Computed values

zinc-blende-type AlN alloyed with Gd at a cation fraction of 33.3%, no applied stress, one SQS realization with cell contents Al32Gd16N48 by HSE06 on r2SCAN+rVV10 geometries (remark: not checked against measurements; 4f levels left out) → ΔEv relative to wurtzite (anion alignment) -0.06 eV, shift of the conduction band minimum from its wurtzite-phase value, referenced to the anions -0.13 eV
Al-doped rocksalt Ga0.75Sc0.25N with 50% of the cation sites substituted, no applied stress, one SQS realization with cell contents Al24Sc12Ga12N48 by HSE06 on r2SCAN+rVV10 geometries (remark: not checked against measurements) → ΔEv relative to wurtzite (anion alignment) 0.85 eV, shift of the conduction band minimum from its wurtzite-phase value, referenced to the anions -0.51 eV
beryllium-substituted zincblende AlN with a cation-site dopant fraction of 6.25% balanced by vacancies at 2.08% of the nitrogen positions, no applied stress, one SQS realization with cell contents Al45Be3N47 by HSE06 on r2SCAN+rVV10 geometries (remark: not checked against measurements) → ΔEv relative to wurtzite (anion alignment) -0.07 eV, shift of the conduction band minimum from its wurtzite-phase value, referenced to the anions -0.21 eV
ZnO in the flat-layer P6_3/mmc-type hexagonal structure (planarity imposed), 33.3% of cation sites occupied by Sr, no applied stress, one SQS realization with cell contents Zn32Sr16O48 by HSE06 on r2SCAN+rVV10 geometries (remark: not checked against measurements) → ΔEv relative to wurtzite (anion alignment) 0.11 eV, shift of the conduction band minimum from its wurtzite-phase value, referenced to the anions 0.01 eV